cubic cadmium telluride, F dopant on a Te site complexed with a Cd vacancy defect, charge +1, atom: Te with 1 Te at 2.81 Å and 2 Cd at 2.87 to 2.91 Å, 2.2 Å from the defect by PBEsol ΔSCF on r2SCAN geometries (remark: such values missed their lab check, which had only other elements; less sure, as charge may have moved towards the hole) -> Te 3d core-level shift relative to the perfect crystal 0.58 eV
diamond cubic silicon (Fd-3m), Bi on a lattice site complexed with Te on a lattice site, charge +1, atom: Te with 6 Si at 2.55 to 3.18 Å and 1 Bi at 3.23 Å, part of the defect by r2SCAN ΔSCF (remark: such values missed their lab check, which had only other elements; one k-point can split like atoms by about 0.3 eV) -> Te 3d core-level shift with respect to Te_Si in the +2 charge state -1.29 eV, Te 3d BE shift due to initial-state effects, relative to the Te-on-Si defect at q = +2 -1.22 eV, final-state screening term in ΔE$_{B}$(Te 3d) relative to Te_Si(q = +2) -0.07 eV